DFT results

| formula | method | remark | bond-breaking enthalpy at 298 K [kJ mol⁻¹] | ΔG_rxn at 298 K and 1 bar [kJ mol⁻¹] | ΔG_rxn at 500 K and 1 bar [kJ mol⁻¹] | ΔG_rxn at 700 K and 1 bar [kJ mol⁻¹] |
|---|---|---|---|---|---|---|
| gas-phase reaction P(OH)3 → P(OH)2 + OH | ωB97M-V//PBE0-D3(BJ) | not checked against measurements | 443.2 | 394 | 360 | 327 |